Within DFT (PBEsol), Pb₅SnZnSe₇ (No. 160) (at 3 GPa) is found to have a volume of 25.3 Å³ per atom.